Relaxed structures from a DFT study of interstitial O near the interface of Al2O3 on Al0.25Ga0.75N(0001)

They can include metastable forms and reference structures, such as a clean host or a free molecule. Learned potentials proposed many of the starting structures, and made any amorphous part.

A periodic cell (Al71Ga56H4N75O80, charge +2), relaxed in r2SCAN:
286
Lattice="11.4785 0 0 -0.4415 11.47 0 -0.3357 -0.4538 23.5157" pbc="T T T"
N 3.489 0.894 0.019
N 7.829 5.522 0.05
N 2.516 4.003 0.119
N 10.934 4.802 0.08
N 0.792 10.093 0.056
N 0.362 1.675 0.176
N 8.707 2.403 0.171
N 4.693 6.296 0.201
N 6.911 8.598 0.179
N 3.937 9.333 0.246
N 6.514 0.155 0.309
N 5.566 3.175 0.3
N 1.72 7.083 0.269
N 10.029 7.845 0.315
N 9.111 10.915 0.314
Ga 7.334 3.764 0.617
Ga 2.181 2.181 0.723
Ga 10.507 3.013 0.685
Ga 2.552 10.623 0.749
Al 8.261 0.681 0.835
Al 5.155 1.419 0.775
Ga 4.276 4.5 0.796
Ga 1.199 5.262 0.787
Ga 9.565 6.007 0.789
Ga 6.516 6.781 0.773
Al 3.467 7.585 0.835
Ga 0.342 8.355 0.84
Ga 10.95 11.335 0.795
Ga 8.657 9.087 0.888
Al 5.65 9.83 0.856
N 7.327 3.79 2.624
N 8.232 0.676 2.736
N 5.16 1.38 2.713
N 2.144 2.17 2.701
N 10.518 2.967 2.671
N 1.204 5.305 2.749
N 6.492 6.821 2.729
N 3.375 7.57 2.725
N 5.649 9.904 2.746
N 2.538 10.671 2.716
N 10.94 11.37 2.744
N 4.266 4.517 2.752
N 9.591 6.007 2.755
N 0.376 8.306 2.784
N 8.713 9.089 2.808
Ga 8.691 2.508 2.962
Al 3.426 0.923 3.347
Ga 0.364 1.685 3.348
Ga 5.582 3.204 3.293
Ga 2.505 3.981 3.345
Ga 7.808 5.548 3.342
Ga 3.855 9.37 3.34
Al 6.499 0.183 3.353
Ga 10.925 4.743 3.377
Ga 4.725 6.307 3.355
Al 1.663 7.046 3.364
Ga 10.06 7.803 3.374
Ga 6.939 8.596 3.4
Ga 0.801 10.107 3.391
Ga 9.17 10.879 3.386
O 8.34 2.918 4.873
N 6.54 0.181 5.254
N 3.431 0.882 5.261
N 0.39 1.679 5.312
N 5.55 3.242 5.265
N 2.499 3.974 5.299
N 10.914 4.676 5.345
N 7.772 5.632 5.301
N 4.774 6.33 5.315
N 1.656 7.031 5.265
N 10.039 7.794 5.328
N 3.835 9.387 5.294
N 0.837 10.107 5.34
N 9.221 10.747 5.34
N 6.982 8.592 5.354
N 9.127 2.119 5.607
Ga 5.191 1.431 5.917
Ga 4.24 4.542 5.897
Ga 9.599 6.001 5.936
Al 6.49 6.873 5.919
Ga 3.407 7.593 5.921
Ga 0.343 8.315 5.941
Al 8.749 9.024 5.94
Ga 5.609 9.864 5.927
Al 2.555 10.622 5.935
Ga -0.062 -0.116 5.977
Ga 8.285 0.433 6.02
Ga 2.16 2.173 5.964
Ga 7.143 3.98 5.982
Ga 1.21 5.275 5.962
Al 10.743 2.958 6.063
N 7.445 3.696 7.84
N 4.27 4.494 7.834
N 6.534 6.807 7.8
N 8.761 9.079 7.833
N 2.575 10.601 7.831
N -0.046 -0.062 7.93
N 8.298 0.661 7.938
N 5.176 1.439 7.859
N 2.077 2.218 7.933
N 10.554 2.904 7.925
N 1.256 5.224 7.93
N 9.622 5.998 7.871
N 3.432 7.622 7.868
N 0.351 8.307 7.887
N 5.588 9.87 7.87
Ga 4.757 6.302 8.426
Ga 6.493 0.177 8.54
Ga 3.41 0.909 8.53
Al 8.771 2.435 8.451
Ga 5.618 3.225 8.462
Al 2.575 3.966 8.497
Ga 7.848 5.537 8.494
Ga 1.685 7.053 8.523
Ga 10.067 7.782 8.525
Ga 6.968 8.617 8.461
Al 3.859 9.371 8.486
Ga 9.228 10.846 8.544
Al 0.368 1.659 8.593
Ga 10.923 4.737 8.553
Ga 0.821 10.079 8.553
N 8.787 2.466 10.331
N 4.773 6.278 10.335
N 5.615 3.267 10.379
N 2.662 3.974 10.398
N 7.819 5.532 10.425
N 6.945 8.692 10.386
N 3.863 9.409 10.375
N 6.47 0.2 10.487
N 3.379 0.884 10.49
N 0.318 1.668 10.518
N 10.888 4.698 10.503
N 1.7 7.027 10.487
N 10.069 7.754 10.463
N 0.857 10.038 10.51
N 9.227 10.873 10.472
Ga 7.419 3.709 10.924
Ga 1.252 5.2 10.912
Ga 5.132 1.51 11.048
Al 4.393 4.562 10.991
Ga 6.504 6.858 10.976
Ga 3.5 7.595 10.99
Ga 8.752 9.096 11.026
Al 5.601 9.898 11.009
Ga 8.293 0.685 11.074
Ga 2.098 2.224 11.088
Al 10.468 2.924 11.053
Al 2.56 10.591 11.122
Ga -0.049 -0.195 11.215
Ga 9.549 6.01 11.195
Ga 0.347 8.253 11.162
H 8.341 0.712 12.606
O 7.355 3.36 12.748
O 4.773 4.774 12.737
O 1.193 4.994 12.735
O 6.599 7.336 12.736
O 5.338 9.896 12.741
O 4.741 2.031 12.85
O 3.874 7.464 12.788
O 9.069 8.95 12.839
O 10.419 2.976 12.873
O 2.59 10.773 12.909
O 1.874 2.424 12.997
O 9.012 6.108 13.01
O -0.243 10.718 13.006
O 0.243 7.873 13.052
Al 5.704 3.397 13.616
Al 8.153 7.638 13.574
Al 8.778 2.844 13.748
Al 0.521 3.572 13.678
Al 5.319 8.283 13.709
Al 3.997 6.015 13.813
Al 0.856 6.38 13.793
Al 4.164 10.729 13.836
Al 3.325 2.172 13.987
Al 10.575 9.177 13.97
Al 1.145 11.15 14.194
O 8.699 1.28 14.629
O -0.346 5.349 14.598
O 2.415 6.175 14.671
O 5.56 0.394 14.808
O 4.139 3.577 14.808
Al 9.355 5.706 14.788
O 6.965 8.562 14.763
O 5.107 6.765 14.928
O 4.235 9.3 14.87
O 3.111 0.68 14.98
O 9.629 7.602 14.99
O 0.442 0.796 15.074
O 6.691 2.917 15.076
O 9.046 3.951 15.05
O 0.755 9.646 15.131
O 9.475 10.187 15.133
Al 10.167 0.437 15.27
Al 7.052 1.092 15.433
O 0.866 3.353 15.412
O 7.55 5.869 15.488
Al 7.996 9.549 15.855
Al 6.516 7.231 16.011
Al 7.518 4.153 16.144
Al 4.525 0.749 16.329
Al -0.109 4.744 16.335
Al 2.354 6.362 16.434
O 7.27 11.022 16.422
Al 0.537 1.932 16.545
Al 4.346 3.884 16.545
Al 4.029 9.035 16.559
O 10.304 1.277 16.798
O 9.753 5.695 16.82
O 2.514 8.108 16.762
Al 0.993 9.127 16.785
O 0.74 6.143 16.898
Al 9.659 7.481 16.901
O 6.143 1.355 17.033
O 7.994 8.166 16.985
O 3.8 2.276 17.05
O 5.931 4.483 17.143
O 5.316 7.96 17.222
O 3.265 5.112 17.293
O 10.811 8.788 17.312
O 3.946 10.673 17.297
O -0.216 3.415 17.557
O 8.471 3.717 17.661
Al 7.152 0.307 17.933
O 1.521 1.33 17.992
Al 9.595 2.397 17.953
O 1.573 9.828 18.375
Al 9.076 5.263 18.545
O 8.461 1.136 18.674
Al 3.142 2.2 18.669
Al 5.89 4.611 18.93
O 9.724 7.116 18.87
Al 5.063 7.604 18.94
Al 10.267 9.216 18.98
Al 1.509 -0.083 19.124
O 5.889 10.729 19.095
O 2.095 3.586 19.2
Al 2.923 5.221 19.222
O 8.671 10.039 19.215
Al 4.072 10.589 19.206
O -0.641 10.934 19.201
Al 0.265 3.367 19.337
O 4.65 5.936 19.288
O 3.741 8.747 19.275
O 4.794 3.231 19.381
O 1.686 6.564 19.363
O 3.397 0.568 19.477
O 10.549 2.065 19.485
O 10.621 4.836 19.526
Al 1.945 8.371 19.521
Al 9.829 0.401 19.563
O 7.5 5.14 19.552
Al -0.18 6.583 19.689
Al 7.093 9.619 19.718
O 6.491 8.022 19.805
O 0.118 8.439 19.951
O 1.59 -0.321 21.032
Al 5.187 2.885 21.106
O 0.547 3.52 21.218
O 3.043 5.033 21.152
O 3.983 10.544 21.19
O 9.258 0.538 21.295
O 6.637 1.986 21.299
O 2.042 8.596 21.344
O 5.761 4.636 21.435
Al 3.203 0.396 21.548
O 3.485 2.245 21.461
O 8.892 3.757 21.46
Al 7.561 5.051 21.472
O 10.815 6.296 21.456
O 7.216 9.683 21.495
O 8.002 6.838 21.594
O 4.814 7.551 21.596
O 10.01 9.197 21.609
Al 0.47 9.523 21.617
Al 10.572 4.469 21.66
Al 6.612 7.997 21.741
Al 8.297 2.034 21.766
Al 2.241 3.562 21.75
Al 4.453 5.807 21.847
Al 3.666 8.927 21.889
Al 9.617 7.46 21.999
Al 8.736 10.39 22.007
H 0.043 1.185 22.67
H 6.172 -0.31 22.797
H 1.346 6.654 22.763

A periodic cell (Al71Ga56H4N75O80, charge +2), relaxed in r2SCAN:
286
Lattice="11.4785 0 0 -0.4415 11.47 0 -0.3357 -0.4538 23.5157" pbc="T T T"
N 8.748 2.384 0.076
N 2.492 3.998 0.098
N 10.915 4.801 0.114
N 0.786 10.083 0.056
N 0.345 1.675 0.186
N 4.699 6.294 0.218
N 6.911 8.577 0.208
N 6.535 0.176 0.308
Ga 7.278 3.619 0.346
N 1.722 7.082 0.276
N 10.018 7.826 0.342
N 3.943 9.332 0.253
N 9.106 10.915 0.33
N 7.792 5.454 0.361
Al 5.137 1.445 0.671
Ga 2.17 2.178 0.702
Ga 10.482 3.004 0.729
Ga 4.27 4.474 0.736
Ga 2.55 10.617 0.742
Ga 1.2 5.259 0.792
Ga 6.486 6.779 0.847
Al 3.47 7.584 0.847
Ga 0.344 8.353 0.844
Ga 10.952 11.333 0.799
Al 8.288 0.729 0.859
Ga 9.579 5.997 0.863
Ga 8.657 9.09 0.908
Al 5.655 9.846 0.856
N 6.97 3.577 2.291
N 5.152 1.391 2.638
N 2.181 2.179 2.687
N 10.615 2.964 2.693
N 4.206 4.547 2.703
N 3.395 7.581 2.737
N 5.66 9.932 2.745
N 2.552 10.674 2.711
N 10.954 11.374 2.749
N 8.261 0.713 2.753
N 1.207 5.333 2.75
N 9.656 6.063 2.815
N 6.503 6.833 2.801
N 0.407 8.328 2.788
N 8.718 9.092 2.828
O 7.953 3.878 3.121
Al 6.51 0.218 3.347
Al 3.427 0.921 3.337
Ga 5.368 3.193 3.338
Ga 0.441 1.678 3.362
Ga 2.478 4.001 3.35
Ga 10.965 4.754 3.42
Ga 4.717 6.304 3.389
Al 1.683 7.062 3.383
Ga 10.114 7.874 3.416
Ga 6.932 8.648 3.443
Ga 3.868 9.381 3.356
Ga 0.82 10.127 3.406
Ga 9.184 10.871 3.404
Ga 9.04 2.282 3.492
Ga 7.927 5.828 3.542
N 6.536 0.204 5.24
N 3.421 0.911 5.248
N 5.656 3.243 5.24
N 0.332 1.73 5.316
N 2.546 3.989 5.299
N 4.798 6.333 5.332
N 1.67 7.049 5.278
N 3.848 9.404 5.302
N 0.838 10.142 5.346
N 8.832 2.463 5.373
N 10.936 4.715 5.367
N 7.831 5.61 5.41
N 10.05 7.861 5.355
N 6.993 8.591 5.381
N 9.183 10.848 5.351
Ga 5.189 1.444 5.914
Ga 7.434 3.752 5.907
Ga 4.317 4.531 5.913
Ga 3.427 7.603 5.938
Ga 5.631 9.895 5.939
Al 2.562 10.647 5.939
Ga -0.074 -0.073 5.983
Ga 8.29 0.662 5.976
Ga 2.117 2.202 5.965
Al 10.555 2.971 6.008
Ga 1.239 5.273 5.979
Ga 9.654 6.055 5.992
Al 6.513 6.851 5.973
Ga 0.368 8.347 5.965
Al 8.744 9.101 5.964
N 4.284 4.504 7.838
N 6.536 6.828 7.837
N 8.765 9.109 7.848
N 2.58 10.619 7.831
N -0.045 -0.042 7.93
N 8.298 0.711 7.909
N 5.177 1.462 7.85
N 2.073 2.236 7.929
N 10.523 2.915 7.891
N 7.455 3.709 7.853
N 1.268 5.237 7.941
N 9.641 6.026 7.906
N 3.441 7.637 7.88
N 0.362 8.328 7.902
N 5.595 9.892 7.876
Ga 4.76 6.311 8.441
Ga 6.51 0.205 8.527
Ga 3.411 0.931 8.524
Al 8.764 2.46 8.48
Ga 5.646 3.248 8.452
Al 2.587 3.976 8.498
Ga 10.93 4.73 8.546
Ga 7.85 5.534 8.486
Ga 1.691 7.065 8.533
Ga 10.074 7.813 8.543
Ga 6.973 8.638 8.473
Al 3.866 9.39 8.491
Ga 9.213 10.892 8.532
Al 0.351 1.691 8.57
Ga 0.824 10.106 8.558
N 4.774 6.283 10.349
N 8.79 2.475 10.355
N 5.619 3.276 10.379
N 2.668 3.981 10.399
N 7.825 5.54 10.424
N 6.95 8.704 10.396
N 3.867 9.42 10.38
N 6.474 0.211 10.478
N 3.381 0.894 10.483
N 0.318 1.683 10.505
N 10.894 4.701 10.502
N 1.705 7.035 10.496
N 10.075 7.77 10.476
N 0.862 10.052 10.515
N 9.227 10.891 10.468
Ga 7.419 3.721 10.931
Ga 1.256 5.204 10.91
Ga 5.136 1.518 11.037
Al 4.396 4.564 10.998
Ga 6.513 6.865 10.971
Ga 3.505 7.605 10.993
Ga 8.757 9.115 11.026
Al 5.607 9.911 11.008
Ga 8.292 0.695 11.079
Ga 2.098 2.231 11.078
Al 10.474 2.931 11.06
Al 2.565 10.605 11.123
Ga -0.047 -0.179 11.208
Ga 9.554 6.014 11.185
Ga 0.354 8.264 11.167
H 8.331 0.707 12.614
O 1.198 4.981 12.733
O 6.606 7.329 12.736
O 5.352 9.896 12.742
O 4.742 2.011 12.846
O 7.347 3.353 12.753
O 4.761 4.761 12.753
O 3.879 7.47 12.792
O 9.073 8.958 12.841
O 10.423 2.963 12.879
O 2.601 10.785 12.914
O 1.873 2.407 12.992
O 9.014 6.101 13.006
O -0.238 10.72 13.004
O 0.247 7.869 13.058
Al 5.697 3.374 13.618
Al 8.165 7.636 13.564
Al 8.774 2.822 13.743
Al 0.528 3.557 13.678
Al 5.331 8.278 13.705
Al 3.999 6.021 13.81
Al 0.856 6.367 13.788
Al 4.176 10.718 13.836
Al 3.322 2.142 13.979
Al 10.584 9.18 13.961
Al 1.15 11.149 14.198
O 8.698 1.265 14.643
O -0.343 5.332 14.592
O 2.418 6.161 14.669
O 5.544 0.387 14.822
O 4.129 3.525 14.82
Al 9.352 5.684 14.779
O 6.971 8.549 14.761
O 5.109 6.76 14.931
O 4.247 9.289 14.868
O 3.095 0.679 15.007
O 9.032 3.937 15.038
O 9.62 7.586 14.979
O 0.444 0.79 15.078
O 6.685 2.886 15.072
O 0.765 9.639 15.127
O 9.483 10.175 15.137
Al 10.173 0.426 15.274
Al 7.043 1.073 15.441
O 0.876 3.34 15.415
O 7.541 5.843 15.52
Al 8 9.539 15.849
Al 6.52 7.22 16.011
Al 7.498 4.12 16.137
Al -0.091 4.724 16.323
Al 4.508 0.739 16.354
Al 2.361 6.342 16.433
O 7.259 10.999 16.42
Al 4.308 3.842 16.549
Al 0.552 1.915 16.56
Al 4.042 9.014 16.555
O 10.317 1.244 16.811
O 9.768 5.685 16.79
O 2.529 8.086 16.755
Al 1.008 9.104 16.773
O 0.747 6.124 16.898
Al 9.662 7.473 16.872
O 6.138 1.333 17.046
O 8.001 8.16 16.982
O 3.795 2.254 17.126
O 5.899 4.407 17.145
O 5.327 7.942 17.233
O 3.257 5.091 17.303
O 10.826 8.759 17.293
O 3.955 10.644 17.303
O -0.223 3.397 17.553
O 8.481 3.688 17.634
Al 7.14 0.272 17.937
Al 9.59 2.367 17.943
O 1.507 1.334 18.028
O 1.576 9.793 18.37
Al 9.105 5.245 18.465
O 8.459 1.099 18.663
Al 3.193 2.204 18.783
Al 5.837 4.54 18.917
O 9.72 7.104 18.852
Al 5.071 7.572 18.946
Al 10.271 9.186 18.953
Al 1.511 -0.107 19.103
O 5.897 10.679 19.105
O 2.078 3.59 19.234
Al 2.914 5.21 19.239
O 8.676 9.997 19.216
Al 4.076 10.553 19.208
O -0.641 10.905 19.155
Al 0.247 3.354 19.335
O 4.646 5.906 19.295
O 3.746 8.713 19.291
O 7.482 5.153 19.412
O 1.678 6.547 19.377
Al 9.835 0.361 19.533
O 3.389 0.505 19.468
O 10.515 2.059 19.498
O 4.778 3.205 19.51
O 10.611 4.835 19.495
Al 1.943 8.351 19.527
Al -0.191 6.568 19.682
Al 7.103 9.569 19.725
O 6.506 7.965 19.829
O 0.108 8.422 19.954
O 1.556 -0.365 21.014
O 6.71 2.045 21.225
O 0.504 3.524 21.224
O 3.063 5.016 21.181
Al 7.575 5.046 21.19
O 3.975 10.528 21.199
O 9.283 0.489 21.267
Al 5.172 2.854 21.338
O 3.354 2.188 21.379
O 2.035 8.57 21.354
Al 3.156 0.363 21.519
O 8.876 3.812 21.452
O 5.838 4.696 21.459
O 10.803 6.285 21.457
O 7.227 9.632 21.508
O 4.811 7.547 21.613
O 9.997 9.155 21.636
Al 0.455 9.492 21.614
Al 8.359 2.013 21.679
Al 2.207 3.545 21.72
Al 10.565 4.481 21.701
O 7.982 6.741 21.663
Al 6.602 7.959 21.769
Al 4.473 5.806 21.859
Al 3.658 8.917 21.894
Al 9.606 7.428 22.028
Al 8.738 10.367 22.02
H 0.013 1.188 22.679
H 6.235 -0.314 22.798
H 1.362 6.658 22.77
N 5.138 2.709 23.444
N 3.127 0.423 23.51

A periodic cell (Al71Ga56H4N75O80, charge +2), relaxed in r2SCAN:
286
Lattice="11.4785 0 0 -0.4415 11.47 0 -0.3357 -0.4538 23.5157" pbc="T T T"
N 3.488 0.88 -0.002
N 7.85 5.511 0.049
N 8.742 2.383 0.136
N 2.526 3.994 0.105
N 10.943 4.788 0.094
N 0.797 10.088 0.051
N 0.369 1.675 0.192
N 4.71 6.297 0.194
N 6.924 8.582 0.184
N 3.951 9.329 0.246
N 6.546 0.136 0.311
N 1.736 7.076 0.27
N 10.04 7.847 0.313
N 9.114 10.921 0.329
N 5.607 3.156 0.583
Ga 7.448 3.74 0.643
Al 5.157 1.354 0.745
Ga 2.189 2.172 0.721
Ga 10.496 2.998 0.735
Ga 2.555 10.609 0.744
Ga 4.261 4.521 0.773
Ga 1.208 5.253 0.79
Ga 9.585 6.01 0.794
Ga 6.54 6.763 0.779
Al 3.482 7.581 0.84
Ga 0.354 8.349 0.836
Ga 10.957 11.332 0.8
Al 8.285 0.711 0.883
Ga 8.668 9.091 0.893
Al 5.67 9.816 0.863
N 5.146 1.302 2.706
N 2.162 2.16 2.701
N 10.536 2.963 2.696
Ga 5.666 3.168 2.656
N 7.516 3.759 2.674
N 6.524 6.787 2.742
N 3.401 7.551 2.733
N 2.538 10.648 2.709
N 10.945 11.365 2.747
N 8.232 0.686 2.771
N 4.287 4.509 2.777
N 1.24 5.294 2.75
N 9.627 6.022 2.753
N 0.397 8.296 2.78
N 8.723 9.088 2.814
N 5.663 9.877 2.755
Al 3.418 0.898 3.345
Ga 0.374 1.685 3.345
Ga 3.864 9.358 3.341
Al 6.503 0.164 3.364
Ga 8.773 2.46 3.358
Ga 2.534 3.963 3.354
Ga 10.953 4.744 3.368
Ga 7.857 5.527 3.359
Ga 4.755 6.285 3.365
Al 1.682 7.037 3.366
Ga 10.077 7.813 3.369
Ga 6.955 8.572 3.403
Ga 0.798 10.1 3.386
Ga 9.162 10.886 3.391
O 6.309 3.2 4.853
N 6.515 0.162 5.267
N 3.314 0.819 5.261
N 0.327 1.698 5.309
N 8.872 2.455 5.325
N 2.484 3.963 5.314
N 10.918 4.705 5.341
N 7.867 5.608 5.319
N 4.802 6.319 5.329
N 1.665 7.027 5.272
N 10.044 7.862 5.324
N 3.833 9.383 5.301
N 0.795 10.101 5.336
N 9.158 10.843 5.347
N 6.993 8.552 5.358
N 5.213 3.057 5.494
Ga 8.284 0.675 5.949
Ga 9.662 6.084 5.937
Al 6.539 6.813 5.934
Ga 3.417 7.596 5.926
Ga 0.346 8.32 5.944
Al 8.734 9.091 5.936
Ga 5.636 9.828 5.927
Al 2.498 10.572 5.939
Ga 11.378 -0.098 5.966
Ga 5.048 1.166 5.972
Ga 2.082 2.164 5.971
Al 10.58 2.944 5.968
Ga 7.797 3.86 6.006
Ga 4.154 4.639 5.972
Ga 1.188 5.269 5.97
N 6.535 6.806 7.812
N 8.754 9.095 7.83
N 2.559 10.595 7.835
N -0.06 -0.056 7.923
N 8.285 0.704 7.898
N 5.148 1.423 7.881
N 2.055 2.221 7.939
N 10.508 2.903 7.871
N 7.454 3.702 7.866
N 4.25 4.51 7.878
N 1.247 5.224 7.937
N 9.623 6.013 7.873
N 3.429 7.622 7.873
N 0.347 8.308 7.889
N 5.583 9.868 7.87
Ga 5.625 3.235 8.433
Ga 4.761 6.324 8.448
Ga 6.519 0.171 8.527
Ga 3.364 0.904 8.549
Al 8.767 2.431 8.492
Al 2.55 3.962 8.515
Ga 10.908 4.721 8.532
Ga 7.847 5.549 8.505
Ga 1.677 7.053 8.527
Ga 10.061 7.798 8.528
Ga 6.97 8.619 8.462
Al 3.852 9.374 8.488
Ga 9.199 10.875 8.517
Al 0.329 1.676 8.567
Ga 0.797 10.084 8.554
N 4.768 6.284 10.349
N 8.782 2.462 10.362
N 5.612 3.268 10.358
N 2.653 3.974 10.408
N 7.815 5.536 10.432
N 6.938 8.696 10.387
N 3.854 9.411 10.375
N 6.46 0.203 10.473
N 3.364 0.886 10.498
N 0.303 1.676 10.505
N 10.879 4.696 10.492
N 1.693 7.03 10.49
N 10.062 7.761 10.464
N 0.844 10.042 10.509
N 9.212 10.882 10.457
Ga 7.411 3.714 10.925
Ga 1.239 5.203 10.908
Ga 5.124 1.514 11.035
Al 4.389 4.561 10.988
Ga 6.502 6.864 10.983
Ga 3.491 7.599 10.996
Ga 8.746 9.106 11.022
Al 5.591 9.9 11.006
Ga 8.281 0.677 11.081
Ga 2.08 2.225 11.089
Al 10.465 2.929 11.062
Al 2.548 10.588 11.122
Ga -0.063 -0.189 11.205
Ga 9.548 6.013 11.191
Ga 0.339 8.257 11.162
H 8.288 0.668 12.615
O 7.35 3.363 12.747
O 4.773 4.775 12.733
O 1.184 4.996 12.731
O 6.597 7.34 12.74
O 5.33 9.903 12.738
O 4.739 2.033 12.839
O 3.872 7.471 12.791
O 9.065 8.956 12.837
O 10.417 2.98 12.878
O 2.581 10.767 12.905
O 1.868 2.425 12.997
O 9.014 6.112 13.007
O -0.253 10.724 13.001
O 0.241 7.877 13.052
Al 5.702 3.396 13.614
Al 8.153 7.642 13.573
Al 8.774 2.852 13.749
Al 0.519 3.578 13.68
Al 5.317 8.291 13.71
Al 4 6.018 13.81
Al 0.856 6.383 13.791
Al 4.156 10.735 13.835
Al 3.323 2.171 13.98
Al 10.571 9.179 13.967
Al 1.141 11.148 14.187
O 8.7 1.281 14.615
O -0.344 5.351 14.598
O 2.417 6.172 14.666
O 5.564 0.399 14.801
O 4.142 3.573 14.802
Al 9.358 5.711 14.784
O 6.964 8.568 14.762
O 5.106 6.769 14.927
O 4.235 9.307 14.87
O 3.117 0.673 14.967
O 9.05 3.956 15.05
O 9.631 7.606 14.986
O 0.443 0.798 15.071
O 6.697 2.918 15.072
O 0.752 9.646 15.127
O 9.475 10.189 15.131
Al 10.168 0.439 15.261
Al 7.055 1.093 15.428
O 0.867 3.356 15.411
O 7.555 5.875 15.477
Al 7.997 9.551 15.855
Al 6.517 7.233 16.008
Al 7.523 4.159 16.138
Al 4.53 0.747 16.322
Al -0.108 4.746 16.335
Al 2.357 6.361 16.43
O 7.272 11.026 16.417
Al 0.533 1.934 16.539
Al 4.349 3.883 16.539
Al 4.03 9.036 16.558
O 10.299 1.283 16.787
O 9.754 5.699 16.819
O 2.516 8.107 16.755
Al 0.994 9.125 16.781
O 0.744 6.143 16.895
Al 9.661 7.484 16.898
O 6.144 1.357 17.029
O 3.796 2.273 17.033
O 7.995 8.166 16.98
O 5.934 4.497 17.123
O 5.319 7.963 17.22
O 3.267 5.11 17.289
O 10.814 8.787 17.311
O 3.948 10.675 17.294
O -0.214 3.413 17.554
O 8.471 3.72 17.658
Al 7.153 0.308 17.93
O 1.521 1.321 17.98
Al 9.595 2.398 17.951
O 1.577 9.825 18.371
Al 9.079 5.266 18.545
Al 3.122 2.19 18.642
O 8.461 1.138 18.67
Al 5.898 4.629 18.906
O 9.726 7.122 18.872
Al 5.069 7.61 18.939
Al 10.264 9.207 18.981
Al 1.505 -0.09 19.119
O 5.891 10.732 19.093
O 2.096 3.58 19.198
Al 2.928 5.219 19.216
O 8.669 10.037 19.2
Al 4.074 10.589 19.203
O -0.641 10.926 19.192
O 4.801 3.245 19.337
Al 0.261 3.37 19.338
O 4.656 5.941 19.283
O 3.744 8.747 19.268
O 1.69 6.562 19.36
O 3.399 0.575 19.471
O 10.553 2.061 19.479
O 10.626 4.84 19.513
O 7.5 5.143 19.548
Al 1.949 8.369 19.521
Al 9.83 0.394 19.555
Al -0.177 6.58 19.692
Al 7.096 9.624 19.724
O 6.497 8.025 19.804
O 0.122 8.437 19.953
O 1.594 -0.322 21.02
Al 5.201 2.883 21.036
O 3.051 5.032 21.143
O 0.553 3.522 21.215
O 3.987 10.542 21.18
O 9.259 0.527 21.281
O 6.636 1.993 21.311
O 2.05 8.597 21.343
O 8.9 3.755 21.45
O 5.761 4.618 21.441
Al 3.21 0.397 21.533
O 3.521 2.251 21.464
Al 7.566 5.041 21.477
O 10.817 6.288 21.457
O 7.22 9.681 21.5
O 8.006 6.832 21.592
O 4.822 7.549 21.593
O 10.008 9.199 21.607
Al 0.472 9.523 21.615
Al 2.253 3.557 21.735
Al 10.578 4.461 21.681
Al 6.621 7.993 21.744
Al 8.305 2.027 21.753
Al 4.464 5.805 21.837
Al 3.674 8.927 21.889
Al 9.62 7.458 21.998
Al 8.737 10.395 22.022
H 0.034 1.196 22.685
H 6.242 -0.34 22.801
H 1.366 6.646 22.764
